Calculated properties

- reaction Al(C2H5)3* → Al(C2H5)2* + C2H5* on Al-terminated θ-CuAl2(001) precovered with 1.1 iPr-amd per nm², 1.83 nm² cell, iPr-amd: N,N'-diisopropylacetamidinate: rev-vdW-DF2 (remark: this method missed its lab check on clean surfaces' barriers; the surface itself rearranges; the layer rearranges into a higher form than its reference, and a lower one may exist; no saddle was found on the path) energy of the proposed path's top above the adsorbed reactant 0.10 eV
- hydroxylated m-HfO2(-111) with 2.3 terminal and 2.3 bridging OH groups per nm², band of the bend of OH bonded to two Hf (the higher in wavenumber of 2 such; one mode per cell) at the reacting site before the step O-H* + AlEt3 → O-AlEt2* + C2H6, cell area 1.3 nm²: r²SCAN+rVV10 (remark: not checked against measurements) infrared intensity (per cell, field normal to the surface) 0.4 km/mol
- a-InGaO (In:Ga = 3:1), O atom (bonded to 3 In and 1 Ga; 3.74 Å from the defect) at an O vacancy holding two H (charge +2; as one H on metal and a hydroxyl; the missing O was bonded to 3 In and 1 Ga; nearest metals Ga at 2.0 Å, In at 2.1 Å, In at 2.2 Å, In at 2.4 Å and In at 3.6 Å): r2SCAN meta-GGA (remark: such values missed their lab check; a learned potential made the glass) quadrupole coupling C_Q of ¹⁷O 2.14 MHz, field-gradient asymmetry η 0.48
- amorphous SiO2 with 4.1 OH per nm², band of the Mo-Cl stretch of Cl bonded to Mo (one mode per cell) at the reacting site after the step O-H* + (O)2MoCl3* → (O)3MoCl2* + HCl (earlier: MoCl5 binds at O-H and loses Cl as HCl, then the grafted group loses Cl as HCl to another O-H), 1.5 nm² cell: DFT (PBEsol) (remark: not checked against measurements; one small patch, and a learned potential made the glass; the product may have lower forms; less sure, as it couples to atoms that were held) infrared intensity (per cell, field normal to the surface) 34 km/mol
- cobalt interstitial in amorphous Al3O3N, +1 charge state, Fermi level at the middle of the gap, averaged over supercells using the most stable site in each: PBEsol on r²SCAN geometries (remark: not checked against measurements; a learned potential made the glass) solution energy (against bulk Co) 2.20 eV, solution energy (against a free Co atom) -3.62 eV
- CCHCHCHCC adsorbed on (112)-oriented, Si-terminated tetragonal WSi2 after predeposition of 14.5 Si atoms per nm², surface cell area 1.24 nm²: rev-vdW-DF2 (remark: the surface itself rearranges; the layer rearranges into a higher form than its reference, and a lower one may exist; the search may have missed a lower arrangement of the layer) shortest bond from adsorbate C to surface Si 1.85 Å, longest C-C bond length within the adsorbate 1.43 Å, longest C-H bond length within the adsorbate 1.10 Å
- clean TiN(100), C atom (in C2H6N; bonded to 3 H and N; one of 2 alike) of the adsorbed product of the step W(NtBu)2(NMe2)2 → W(NtBu)2(NMe2)* + NMe2*, adsorbed at an areal density of 0.86/nm²: r²SCAN ΔSCF on r²SCAN+rVV10 geometries (remark: its lab check passed, but had no case like this; the product may have lower forms; the hole is probably overscreened in this small cell) core-level C 1s binding energy (from the Fermi level, calibrated to one measured line) 285.89 eV
- Hf(NMe2)4 adsorbed on Ge(110), with one H on each top Ge atom, associative (non-dissociative) adsorption at 0.74 nm⁻²: r²SCAN+rVV10 deformation energy of the surface 0.01 eV, deformation energy of the adsorbate 0.03 eV, interaction energy of the deformed adsorbate and surface -0.60 eV, nonlocal dispersion term of the adsorption energy -0.46 eV
- polar Pca2_1 Hf0.5Zr0.5O2(001) slab between the N faces of two TiN(111) electrodes shorted together, NaCl-type TiN strained onto a cation-ordered film of 8 cation planes, sharp-interface monodomain model, polarization relative to the cubic CaF₂-type structure: PBEsol with a finer k-mesh on r²SCAN+rVV10 geometries (remark: the same calculation in r2SCAN+rVV10 missed its lab check; an electrode reconstructed; includes any change in the interface's bonding) change in the electron barrier on polarization switching (pointing away from the electrode minus toward it) -1.45 eV
- an As dangling bond (backed by one As, one Ga and one In) near the interface of Al2O3 on As-terminated In0.5Ga0.5As(001), 1.4 Å into the In0.5Ga0.5As from interface 2, the lower As-terminated (001) face of In0.5Ga0.5As against Al2O3, total charge 0, reaction: As-H + H′2 → As-H′ + HH′: r²SCAN + transition-state theory with a kT/h prefactor (remark: one path at one site in one model; an end point may not be fully relaxed; more than one step, with one saddle converged; not checked against measurements) log10 of the zero-point-corrected reverse rate per second (at 125 °C) 4.2, log10 of the zero-point-corrected reverse rate per second (at 400 °C) 8.0
- post-reaction complex for the gas-phase ligand metathesis PtF6 + BCl3 → PtClF5 + BCl2F, total spin 1: ωB97X-D3(BJ) net spin population on the first reactant's atoms 0.97
- tetragonal InAlP2 (P-4m2), carbon dopant on an aluminum site (C_Al): HSE06 hybrid DFT distance from the C atom to its nearest neighbour, P (charge +1) 1.98 Å, displacement of the C atom from the lattice site (charge +1) 0.00 Å, distance from the C atom to its nearest neighbour, P (charge 0) 1.86 Å, displacement of the C atom from the lattice site (charge 0) 0.62 Å, distance from the C atom to its nearest neighbour, P (charge -1) 1.81 Å, displacement of the C atom from the lattice site (charge -1) 0.83 Å
- bare α-Al2O3(0001), surface Al atom (bonded to 3 O, and to N of the adsorbate; 0.3 Å above the adsorbate-free surface's top heavy atom) beside intact adsorbed SiH2(NMe2)2, coverage 0.73 per nm²: r²SCAN on r²SCAN+rVV10 geometries (remark: partly dissociated, with a bond stretched by over 18%; a bond of the surface opens) Bader charge of Al (ground state) 2.46 e, Bader charge of Al (with the core hole, counting its charge) 2.93 e
- trigonal Ta2N (P-31m), B trapped at a vacancy of N, lowest in energy of the symmetry-distinct N sites, B–Ta coordination number 6: PBEsol on rescaled r²SCAN geometries (remark: not checked against measurements; the lowest interstitial has a host atom off its site, which may take a high barrier to reach; in the undisturbed crystal it would dissolve less, bind to vacancies more strongly and perhaps move faster) binding energy of interstitial B to the vacancy (positive if they attract, without zero-point energy) 2.09 eV, binding energy of interstitial B to the vacancy (positive if they attract, with zero-point energy from r2SCAN) 2.09 eV
- Pt(MeCp)Me3 adsorbed on Si(111), with one Cl on each top Si atom, associative (non-dissociative) adsorption at 0.87 nm⁻²: r²SCAN+rVV10 shortest nonbonded distance from adsorbate H to surface Cl 2.84 Å
- a-InGaO (In:Ga = 1:1), In atom (bonded to 5 O; 3.11 Å from the defect) at an O vacancy holding one H (charge +1; as H on metal; the missing O was bonded to 3 In and 1 Ga; nearest metals In at 2.5 Å, In at 2.5 Å, In at 2.7 Å, Ga at 2.7 Å and In at 3.0 Å): r2SCAN meta-GGA (remark: not checked against measurements; a learned potential made the glass; includes a lasting rearrangement of the glass; without the cell's charged background, about 0.2 eV higher per unit of positive charge; with the core hole its sign may differ) initial-state In 1s binding-energy shift (relative to its element's mean in the defect-free film) 0.54 eV, initial-state In 1s binding-energy shift (relative to the same atom without the defect) 0.17 eV
- clean InP(110) surface, etch step *In + *PH2 + HF(g) → *In-F + PH3(g) (HF turning PH2 into PH3; once the site has reacted with 2 HF), 1.47 nm² surface cell: r²SCAN+rVV10 (remark: not checked against measurements; a better way to the gas may need less) desorption energy of the gaseous product 1.24 eV
- wurtzite AlN (P63mc), Mg on Al's site next to Zn on Al's site, in its lowest form at each charge: HSE06 hybrid DFT (remark: not checked against measurements) relaxation volume (charge 0) 9.1 Å³, slope of the formation energy with tensile biaxial strain in the (001) plane (charge 0) -223 meV/%, slope of the formation energy with tensile strain under uniaxial stress along [100] (charge 0, minimum over orientations) -114 meV/%, slope of the formation energy with tensile strain under uniaxial stress along [100] (charge 0, maximum over orientations) -62 meV/%
- uncovered (111) face of platinum, surface Pt atom (bonded to 9 Pt, and to Zn of the adsorbate; level with the adsorbate-free surface's top heavy atom; one of 3 alike) beside the adsorbed product of the step ZnEt2 → ZnEt* + Et*, adsorbed at an areal density of 0.94/nm²: r²SCAN on r²SCAN+rVV10 geometries (remark: the program warned about the relaxation's electronic state; the product may have lower forms) Bader charge of Pt (ground state) -0.15 e, Bader charge of Pt (with the core hole, counting its charge) -0.08 e
- an intermediate of the gas-phase abstraction MoO2Br2 + GeH3 → MoO2Br + GeH3Br, doublet, with both the old and the new bonds, off the path: ωB97X-D3(BJ) Mo-Br distance (bond that the reaction breaks) 2.58 Å, Mo-Br Mayer bond order (bond that the reaction breaks) 0.55, Ge-Br distance (bond that the reaction forms) 2.38 Å, Ge-Br Mayer bond order (bond that the reaction forms) 0.77
- monoclinic ZrO2 (P2_1/c), monoclinic baddeleyite phase, a < b < c, β = 99°, sheared on the (011) plane in the [100] direction, other stresses relaxed to zero: RPBE true shear stress (at 1.4% shear strain) 1.17 GPa, true shear stress (at 3.5% shear strain) 2.81 GPa, true shear stress (at 7% shear strain) 5.08 GPa, true shear stress (at 8.8% shear strain) 5.70 GPa, true shear stress (at 9.3% shear strain) 5.75 GPa, true shear stress (at 10.5% shear strain) 5.55 GPa
- rutile TiO2–SnO2 with (101) superlattice ordering, alternating 1 and 3 cation planes, zero stress, space group Pc: DD-PBE0 on r²SCAN+rVV10 geometries (remark: not checked against measurements) calculated band gap 3.68 eV
- bare Cu(111), one impact of a neutral 75 eV Ar atom, incident along the normal, aimed at a point 0.1 Å from the middle of the widest gap between the top atoms, on a line that passes 1.36 Å from Cu at the top and 1.47 Å from Cu at the top, slab at 0 K, at the moment of the greatest force on the projectile: r²SCAN+rVV10 on r²SCAN geometries (remark: not checked against measurements; one trajectory, not a mean) potential energy (relative to the slab at rest and the projectile far away) 35.92 eV
- reactant complex (RC) for Al(CH3)2Cl + CH3C(O)OH → Al(CH3C(O)O)(CH3)Cl + CH4 (protolysis, gas phase), spin multiplicity 1: r²SCAN-D4//ωB97X-D3(BJ) (remark: not checked against measurements) enthalpy at 298 K relative to the separated reactants -128.5 kJ/mol
- RuF5 on Ru(0001) with 13.8 preadsorbed Al atoms per nm², surface cell area 1.02 nm²: optB88-vdW//rev-vdW-DF2 (remark: the same calculation in rev-vdW-DF2 missed its lab check on clean surfaces; an adsorbed state may be short-lived; it may split as it lands) adsorption energy (negative if bound) -7.01 eV, change in adsorption energy from the clean surface (positive if weaker) -2.49 eV
- 4H-SiC, boron-arsenic pair (B_C–As_Si), 4H polytype, charge +1, spin 1/2, on the quasi-cubic site of C and the quasi-cubic site of Si, about C1 symmetry, nucleus: Si with 4 C at 1.88 to 1.90 Å, 4.75 Å from the atom with the most spin: HSE06 hybrid DFT (remark: probably depends on the cell's size) net spin on the atom (in its Voronoi cell) 0.011 electrons, net s spin on the atom (in its PAW sphere) -0.001 electrons, net p spin on the atom (in its PAW sphere) 0.007 electrons, net d spin on the atom (in its PAW sphere) 0.006 electrons
- added fluorine atom in amorphous TiN, one simulation cell, energetically preferred site, three Ti atoms at 2.06, 2.13 and 2.13 Å, ZPE neglected: RPBE on rescaled r²SCAN geometries (remark: not checked against measurements; the glass itself settled at a site, which makes this unsure; a most stable site has a host atom moved to another place, and a lower one may have been missed; a learned potential made the glass) solution energy at the most stable site (per atom, from F2 gas) -4.42 eV
- wurtzite GaN with Ca on 4.17% of the cation sites and Ge on 4.17% of the cation sites, stress-free, one quasi-random Ga44Ca2Ge2N48 cell: r²SCAN+rVV10 mean Born effective charge of N (perpendicular to c) -2.64 e, mean Born effective charge of N (along c) -2.77 e
- surface reaction Co(CH2CHCH2)(CO)3* + H* ⟶ Co(CO)3* + CH3CHCH2* on the Co(0001) slab: r²SCAN+rVV10//rev-vdW-DF2 (remark: this method puts whole depositions too far uphill; a ligand is bound by another atom than usual; its magnetic state may differ from rev-vdW-DF2's) reaction energy (each species adsorbed separately) -0.38 eV
- Me-amd adsorbed on Si-terminated NiSi2(111) precovered with 5.2 Cl per nm², 1.15 nm² cell, Me-amd: N,N'-dimethylacetamidinate: r²SCAN+rVV10//rev-vdW-DF2 (remark: the same calculation in rev-vdW-DF2 missed its lab check on clean surfaces) formation energy (against CH4(g), NH3(g) and H2(g)) 3.04 eV, change in adsorption energy from the clean surface (positive if weaker) -0.44 eV
- gas-phase ion-pair formation e⁻ + BMe2Ph → BMe2⁺ + Ph⁻ + e⁻: PBE0-D3(BJ)//ωB97X-D3(BJ) (remark: not checked against measurements) thermochemical threshold energy at 0 K 9.98 eV
- CH3O adlayer on Al-terminated Ni2Al3(10-11), surface cell area 1.21 nm²: rev-vdW-DF2 (remark: the surface itself rearranges) work function (8.3 per nm²) 2.30 eV, mean Bader charge per adsorbate (8.3 per nm²) -0.95 e, work function (9.1 per nm²) 2.38 eV, mean Bader charge per adsorbate (9.1 per nm²) -0.93 e, work function (10.8 per nm²) 2.30 eV